DFT results

compound, case, method, remark, result
bare Ru(0001) slab, "reaction Mo(NtBu)2(NMe2)2 → C12H29MoN4* + H* (by C-H scission; Mo(NtBu)2(NMe2)2 = bis(tert-butylimido)bis(dimethylamido)molybdenum), lateral cell area: 1.57 nm²", RPBE//r2SCAN+rVV10, not checked against measurements, "energy of the adsorbed products relative to the separated reactants, with surface annealing 0.18 eV"
the reaction H2O* + O* → 2 OH* on Al-terminated Al3Ta(110), -, r2SCAN+rVV10//rev-vdW-DF2, not checked against measurements, reaction energy for separately adsorbed reactants and products -0.84 eV
bare Mo(110) slab, "reaction [O]* + Mo(NtBu)2(NMe2)2 → NMe2* + [O]Mo(NtBu)2(NMe2) (Mo(NtBu)2(NMe2)2 = bis(tert-butylimido)bis(dimethylamido)molybdenum) at a full inhibitor layer of acetic acid (bound by AcOH → C2H3O* + O* + ½ H2; 3.9 per nm²), lateral cell area: 1.54 nm²", rev-vdW-DF2//r2SCAN+rVV10, not checked against measurements, "ΔE, separated reactants → separated products 2.67 eV"
bare Pt(111) slab, "reaction MoOF4 → MoOF3* + F*, lateral cell area: 1.07 nm²", optB88-vdW//r2SCAN+rVV10, not checked against measurements; its electronic state is in doubt; the product is barely a minimum, E(adsorbed products) − E(separated reactants) 0.35 eV
reaction AlH(Me-amd)* → Al(Me-amd)* + H* on Co(0001), "Me-amd: N,N'-dimethylacetamidinate", r2SCAN+rVV10//rev-vdW-DF2, this method puts whole depositions too far uphill, reaction energy for separately adsorbed reactants and products -0.18 eV
surface dissociation step AlHCl* + * → AlCl* + H* on Al/Ir-terminated IrAl(110), -, RPBE//rev-vdW-DF2, this method puts whole depositions too far uphill; a bond is so stretched that an adsorbate may be little more than its pieces, reaction energy for separately adsorbed reactants and products -0.13 eV
Ni(CH2CHCH2)* → Ni(CH2CHCH)* + H* on Al-precovered Al/Ni-terminated NiAl(110) (12.8 Al/nm²), simulation cell of 0.94 nm² in the surface plane, optB88-vdW//rev-vdW-DF2, this method puts whole depositions too far uphill, reaction energy for separately adsorbed reactants and products 0.73 eV
dissociation of adsorbed CH3C(CH2)(CH3)N into CH3C(CH2)CH3* and N* on Si-terminated Mo3Si(110), -, RPBE//rev-vdW-DF2, not checked against measurements, reaction energy for separately adsorbed reactants and products 0.75 eV
bare W(110) slab, "reaction Hf(NMe2)4 → Hf(NMe2)3* + NMe2* (Hf(NMe2)4 = tetrakis(dimethylamido)hafnium) at a full inhibitor layer of p-toluidine (bound by toluidine → C7H8N* + ½ H2; 2.0 per nm²), lateral cell area: 1.48 nm²", r2SCAN+rVV10, "not checked against measurements; other bonds change too; the inhibitors move aside, over an unknown barrier", E(adsorbed products) − E(separated reactants) -0.41 eV
bare Cu(111), "reaction RuO4 → RuO3* + O*, 0.88 nm² cell", optB88-vdW//r2SCAN+rVV10, not checked against measurements, "energy of the adsorbed products relative to the separated reactants, with surface annealing -2.28 eV"
splitting of adsorbed SiBrN(CH3)2 into adsorbed SiN(CH3)2 and one bromine adatom on the silicon-terminated (10-11) plane of hexagonal MoSi2, -, rev-vdW-DF2, not checked against measurements; the surface itself rearranges, reaction energy for separately adsorbed reactants and products -0.31 eV
elementary step Ir(CH2CHCH2)* → Ir* + CH2CHCH2* on the Si termination of IrSi(011) (cell with b < a < c), -, rev-vdW-DF2, this method puts whole depositions too far uphill, reaction energy for separately adsorbed reactants and products 0.71 eV